Computed values

Within EAM (force field), a (11-20)-oriented trigonal CoNiCuAl₂ surface [#156] (3.9 Å film) is found to have a surface energy per unit area of 1.2 J m-2.
Within hybrid DFT (HSE06), a (001)-oriented orthorhombic Au₄Ag₃ surface [#71] (10.0 Å film) (remark: doubtful: it includes the strain energy of another functional's geometry) is found to have a surface energy per unit area of 1.0 J m-2.
The (10-11) surface of Y4Pd2Ag [R-3m] (12.6 Å film) was studied in PET-OMat-S (machine-learned potential), where its surface energy per unit area equals 0.9 J m-2.
Within MACE-MPA-0 (machine-learned potential), a (100)-oriented monoclinic IrRh₂Co₄ surface [#12] (8.5 Å film) is found to have a surface energy per unit area of 2.2 J m-2.
Within HSE12, a (11-20)-oriented rhombohedral Ti₂RhC surface [#166] (8.9 Å film) (remark: doubtful: it includes the strain energy of another functional's geometry) is found to have a surface energy per unit area of 2.5 J m-2.
a (010)-oriented triclinic InGa₃PSb₃ surface [#1] (8.5 Å film) was studied in PET-OMAD-S (machine-learned potential), where its surface energy per unit area equals 0.5 J m-2.
a (100)-oriented tetragonal TiV₂N surface [#129] (9.0 Å film) was studied in PET-MAD-S 1.6 (machine-learned potential), where its surface energy per unit area equals 3.0 J m-2.
The (11-20) surface of CsRbAuCl [R3m] (12.0 Å film) was studied in r²SCAN+D3(BJ), where its surface energy per unit area equals 0.3 J m-2.
Within MEAM (force field), a (001)-oriented tetragonal Ti₃Pd₄ surface [#139] (10.2 Å film) is found to have a surface energy per unit area of 2.8 J m-2.
Within PET-OMAD-S (machine-learned potential), a (100)-oriented orthorhombic NbIr surface [#51] (13.7 Å film) is found to have a surface energy per unit area of 2.4 J m-2.
Within MACE-MPA-0+D3(BJ) (machine-learned potential), a (010)-oriented monoclinic SrHOBr surface [#12] (6.4 Å film) is found to have a surface energy per unit area of 0.6 J m-2.
Within DFT-PBEsol, a (010)-oriented surface of orthorhombic SnS (tin(II) sulfide) [#19] (8.9 Å film) is found to have a surface energy per unit area of 0.3 J m-2.